DFT results

According to r2SCAN+rVV10, HgTcF6 (C2/m) has an exfoliation energy of 22.0 meV Å⁻², an exfoliation energy of 76 meV/atom and a monolayer IP of 7.59 eV.

According to r2SCAN meta-GGA, the ordered Mg0.75Hg0.25S (1 0 0) surface (Pmn2_1) (outermost layer MgHgS2, subsurface Mg2S2, from the bulk band edges) has an EA of 4.02 eV.

According to r2SCAN+rVV10, a neutral V vacancy in V2O5 (Pnma) (site 4c at 0.07 0.25 0.11, V-rich) has a formation enthalpy of 11.25 eV.

According to r2SCAN meta-GGA, the Ca2Rh5B4 (0 1 0) surface (Fmmm) (outermost layer a half layer of Ca2Rh, subsurface 2 B) has a γ_surf of 1.63 J/m².

According to r2SCAN with HSE06 band edges, a Ca antisite on the Cu site (CaCu) in CaCuSF (P4/nmm) (under the most favorable growth conditions for the defect) has an E_form at the VBM (q = +1) of 2.20 eV.

According to r2SCAN meta-GGA, the ZrNbO4 (1 0 0) surface (C2/m) (outermost layer O, subsurface Nb, O and O, from the bulk band edges) has an EA of 3.91 eV.

At the HSE06 hybrid DFT level, the (001) surface of SrFeF5 (P21/c) (ending in F over F and F, from the bulk band edges) shows an EA of 4.78 eV.

At the r2SCAN with HSE06 band edges level, interstitial H in rhombohedral Ca3SiO5 (R3m) (remark: The perfect crystal gains by a distortion that a defect or a carrier set off in another calculation, so it is probably unstable at 0 K, and these numbers are for the undistorted form) shows a (+1/-1) transition level above the valence band of 3.09 eV and a (+1/-1) transition level below the conduction band of 1.73 eV.